AlN(10-10), with one OH on each top Al and one H on each top N, after adsorbing 8.6 HF per nm², cell area 0.93 nm²
functional: r2SCAN+rVV10
remark: a rebuilt layer, which a real surface needn't reach; the starting surface has a lower form
mean Bader charge before the modification (lifted surface Al bonded to 4 F of the added atoms): 2.52 e
mean Bader charge after the modification (lifted surface Al bonded to 4 F of the added atoms): 2.62 e

5-atom Al nanocluster on the hydroxylated α-Al₂O₃(0001) surface carrying 15.3 bridging OH per nm², lowest-energy geometry found, no chemical reaction with the support
functional: rev-vdW-DF2
remark: the same calculation in r2SCAN+rVV10 missed its lab check; may include a change of the surface itself; rests on an intact structure that is metastable against reacting with the surface
energy to detach one atom as an isolated adatom: 1.87 eV

Ag at the Cu(111)/TiN(111) coincidence interface with N-terminated TiN, 0.66 nm² of interface per solute atom, surface cell ratio 4:3, relative rotation 30°, residual TiN strain -2.4% / -2.4%
functional: GGA-PBEsol
remark: the same calculation in r2SCAN missed its lab check; an idealized interface, with no sites tried inside the TiN
Rice-Wang change in the work of separation per solute atom (negative if embrittling) (solute on the Cu fracture surface): -0.50 eV

gas-phase dissociative electron attachment e⁻ + AlCpCl2 → AlCl2⁻ + Cp
functional: ωB97M-V//ωB97X-D3(BJ)
remark: not checked against measurements
thermochemical threshold energy at 0 K: 1.09 eV

the reaction SiI3OCH(CH3)2* → CH3CH(CH3)O* + SiI3* on Si-terminated C54-TiSi2(111)
functional: r2SCAN+rVV10//rev-vdW-DF2
remark: the same calculation in rev-vdW-DF2 missed its lab check; only an estimate, as no saddle converged
activation barrier from the adsorbed reactant: 0.90 eV
energy of the transition state relative to the gas-phase reactant: 0.10 eV

a-In–Ga–Zn–O with cation ratio In:Ga:Zn = 2:1:1, Ga atom (bonded to 4 O; 3.32 Å from the defect) at interstitial H (charge -1; as H on metal; nearest metals In at 1.9 Å, In at 2.0 Å, Ga at 3.2 Å, Ga at 3.3 Å and In at 3.3 Å)
functional: HSE06 on r2SCAN geometries
remark: such values missed their lab check; a learned potential made the glass; usually not the lowest form at this charge
quadrupole coupling C_Q of ⁷¹Ga: -8.5 MHz

shorted Hf₀.₅Zr₀.₅O₂ FeCAP (Pca21 phase, (001) orientation) with CoAl(110) on both sides, 8 cation planes thick, ordered alloy, CsCl-type CoAl strained to fit the film, abrupt single-domain model, polarization counted from cubic fluorite, at the interface that the polarization points toward
functional: r2SCAN+rVV10
remark: not checked against measurements; the electrode is strained by up to 6.9%; the film reconstructed here
distance from the film's outermost cations to the electrode's first plane: 2.44 Å
buckling of the electrode's first plane: 1.03 Å
Bader charge of the nearer half of the electrode: -1.09 e/nm²
mean Bader charge of the film's outermost O: -1.33 e
greatest height of the film's O beyond its outermost cations: 0.47 Å

zinc-blende gallium(III) phosphide (space group #216), native Ga interstitial, lowest-energy configuration for each charge state
functional: DD-r2SCAN
remark: not checked against measurements
relaxation volume (charge +1, Fermi level at the valence band top): 18.8 Å³
relaxation volume (charge +1, Fermi level at the conduction band bottom): 16.0 Å³
slope of the formation energy with tensile biaxial strain in the (001) plane (charge +1, Fermi level at the valence band top): -122 meV/%
slope of the formation energy with tensile strain under uniaxial stress along [110] (charge +1, Fermi level at the valence band top): -60 meV/%

atomic O on the Si-terminated NiSi2(111) surface, the most weakly bound atom of an adsorbed layer of 5.9 O atoms/nm² (3 per cell), with the others left on the surface, most stable site
functional: rev-vdW-DF2
remark: the layer reconstructs the surface, and other reconstructions may be lower; metastable, as a structure with a displaced host atom lies lower
vibrational frequency of O in the fixed host (lowest of three modes): 242 cm⁻¹
vibrational frequency of O in the fixed host (middle of three modes): 518 cm⁻¹
vibrational frequency of O in the fixed host (highest of three modes): 601 cm⁻¹

wurtzite GaN alloyed with Zn and Ti at 25% and 25% of the cation sites, respectively, cell relaxed to zero stress, single Ga₂₄Zn₁₂Ti₁₂N₄₈ SQS, all units switched together via the layered hexagonal phase
functional: LDA
remark: the same calculation in r2SCAN+rVV10 missed its lab check; real films switch at far lower fields
intrinsic coercive field from the path's steepest slope (forward): 20.9 MV/cm
intrinsic coercive field from the path's steepest slope (backward): 19.5 MV/cm

zirconium orthosilicate (space group #141), Zr-site vacancy, charge +1, spin 1/2, about C1 symmetry, nucleus: Zr with 8 O at 2.09 to 2.30 Å, 4.21 Å from the atom with the most spin
functional: HSE06
remark: the state is in doubt; the isotropic part lacks core polarization
axial ⁹¹Zr hyperfine coupling b (A∥ = a + 2b): -0.14 MHz

reaction Ti(CH3)2Cp2* → Ti(cyclo[CCHCHCHCH])(CH3)2(Cp)* + H* on Si-terminated TiSi(210) (axes b < c < a)
functional: harmonic transition-state theory on optB88-vdW//rev-vdW-DF2
remark: the same calculation in rev-vdW-DF2 missed its lab check on barriers
log10 of the forward rate constant in s⁻¹ (200 °C): 1.4
log10 of the forward rate constant in s⁻¹ (300 °C): 3.4
log10 of the forward rate constant in s⁻¹ (400 °C): 4.8
log10 of the backward rate constant in s⁻¹ (300 °C, per site at unit coverages): -0.1
log10 of the reaction probability per collision from the gas (300 °C): -4.4

Hf₂Pd (space group #227), cell and coordinates from the r²SCAN meta-GGA
functional: r2SCAN+SOC + Boltzmann transport with a constant mean free path
remark: the same calculation in r2SCAN missed its lab check; it has a gap, or nearly one, in some functional, so may be no metal
apparent carrier density from the size of the mean Hall coefficient at 295 K: 1.12 ×10²² cm⁻³
Hall mobility at 295 K per nm of mean free path: 2.03 cm²/(V s)

bare, unpassivated NiSi(010) (space group No. 62, Pnma setting, b shortest), Cl atom (in AlCl2; bonded to Al, and to Ni of the surface) of reacted AlMeCl2 (split into AlCl2 (on Ni and Si) and CH3 (on Si)), θ = 0.89 nm⁻²
functional: PBEsol ΔSCF on r2SCAN+rVV10 geometries
remark: its lab check passed, but had no case like this; the thin slab distorts; the surface is metastable, as it has a lower form; other products may be lower
core-level Cl 2p3/2 binding energy (from the Fermi level, calibrated to one measured line): 198.60 eV

monoclinic HfO2 (space group P21/c), N on O's site, on the O site with 3 Hf neighbours at a mean 2.08 Å, net spin 0 μB at charge +5 and 1 μB at charge +4
functional: HISS
remark: it has rearranged away from the named sites; an unsure charge correction; the host also self-traps holes; such values missed their lab check
vertical photoionization energy (hole release from charge +5): 2.45 eV

a shorted capacitor of tetragonal (P4mm) PbTiO3 (001) between Ru-ended RuAl(001) electrodes, 17 cation planes thick, ending in TiO2, CsCl-type RuAl strained to fit the film, abrupt single-domain model, planes counted from the interface that the polarization points away from
functional: r2SCAN+rVV10
remark: not checked against measurements; the electrode is strained by up to 8.0%
density of states at the Fermi level in cation plane 13: 0.12 per eV per cation
density of states at the Fermi level in cation plane 14: 0.0032 per eV per cation
density of states at the Fermi level in cation plane 15: 0.36 per eV per cation
density of states at the Fermi level in cation plane 16: 0.021 per eV per cation
density of states at the Fermi level in cation plane 17: 0.20 per eV per cation

IrF₆(g) + 3 HCHO(g) → Ir(s) + 3 CO(g) + 6 HF(g)
functional: CCSD(T) with measured sublimation enthalpies
reaction enthalpy at 298 K: -7.95 eV

Mn at the (112̄1)[11̄00] symmetric tilt grain boundary in hcp Ru, substituted for Ru, areal solute concentration 1.19 atoms/nm²
functional: r2SCAN + Landauer transport
remark: this method missed its lab check on pure metals' clean boundaries; the functionals differ widely on the added resistance; what a magnetic solute adds depends strongly on the functional; may not be converged
specific resistance of one spin channel alone (spin up): 0.882 fΩ m²
specific resistance of one spin channel alone (spin down): 0.910 fΩ m²

TiO₂ with a rutile-type crystal structure, (100)-oriented film, in-plane lattice parameters fixed to those of MoO₂, space group C2
functional: HSE06 on r2SCAN+rVV10 geometries
remark: not checked against measurements
calculated band gap: 3.6 eV

a-In–Ga–Zn–O with cation ratio In:Ga:Zn = 1:1:2, O atom (bonded to 1 In and 2 Zn at 1.88 to 2.08 Å), defect-free quenched configuration #3
functional: r2SCAN with semicore states
remark: such values missed their lab check; a learned potential made the glass
quadrupole coupling C_Q of ¹⁷O: 4.40 MHz

an isolated pair of neutral Mn and Tl atoms, lowest electronic state found, spin-unrestricted
functional: scalar-relativistic r2SCAN
remark: spin-contaminated, so the true ground state's may differ
net number of unpaired spins (2 Å apart): 4
net number of unpaired spins (2.2 Å apart): 4
net number of unpaired spins (2.4 Å apart): 4
net number of unpaired spins (2.6 Å apart): 4

unpassivated, adsorbate-free Ge(001) surface, 2×1, neutral B atom on Ge's site, surface supercell of 1.28 nm²
functional: RPBE//r2SCAN+rVV10
remark: r2SCAN+rVV10 missed its lab check
segregation energy from the ninth atomic layer to the top atomic layer (negative if favourable): 0.49 eV
segregation energy from the ninth atomic layer to the third atomic layer (between the dimer rows) (negative if favourable): 0.24 eV
segregation energy from the ninth atomic layer to the third atomic layer (under a dimer row) (negative if favourable): 0.01 eV
segregation energy from the ninth atomic layer to the fourth atomic layer (between the dimer rows) (negative if favourable): 0.17 eV
segregation energy from the ninth atomic layer to the fourth atomic layer (under a dimer row) (negative if favourable): -0.18 eV
segregation energy from the ninth atomic layer to the sixth atomic layer (negative if favourable): -0.01 eV

amorphous SiO₂ with 4.1 OH per 100 Å² of surface, reaction [C5H13O2Si]* + Ru(tmm)(CO)3 → [C5H13O2Si]Ru(tmm)(CO)2* + CO (Ru(tmm)(CO)3 = tricarbonyl(trimethylenemethane)ruthenium) at a full inhibitor layer of trimethoxy(propyl)silane (bound by Si(nPr)(OMe)3 + H* → SiC5H13O2* + CH4O; 2.8 per nm²), supercell area of 1.45 nm²
functional: r2SCAN+rVV10
remark: not checked against measurements; one patch of a glass that a learned potential made; the separated products may be too high; the slab has a lower form
reaction energy (from the separated reactants to the separated products): 1.33 eV

bare Au(111) surface, ordered monolayer of the thiol C6HF5S (R-SH → RS* + ½ H2, R = pentafluorophenyl), 2-molecule cell, 3.43 molecules/nm²
functional: optB88-vdW on rev-vdW-DF2 geometries
remark: not checked against measurements; without the metal adatoms that real thiolates bind; without the herringbone reconstruction
reaction energy per molecule (from the uncoated surface and the gas, negative if favourable): -0.97 eV